DFT results

crystal; case; theory; remark; result
bare C54-TiSi2(001); "surface Si atom (bonded to 2 Si and 4 Ti, and to Hf of the adsorbate; level with the adsorbate-free surface's top heavy atom) beside intact adsorbed HfCp(NMe2)3, coverage 0.64 per nm²"; PBEsol ΔSCF on r2SCAN+rVV10 geometries; "its lab check passed, but had no case like this; the thin slab distorts; the surface is metastable, as it has a lower form; partly dissociated, with a bond stretched by over 18%"; "core-level Si 2p3/2 binding energy (from the Fermi level, calibrated to one measured line) 99.10 eV; core-level Si 2p3/2 binding-energy shift (relative to the substrate's own line) -0.06 eV"
gas-phase dissociative ionization e⁻ + SnCl4(py) → SnCl3(py) + Cl⁺ + 2 e⁻; py: pyridine; PBE0-D3(BJ)//ωB97X-D3(BJ); not checked against measurements; thermochemical threshold energy at 0 K 16.26 eV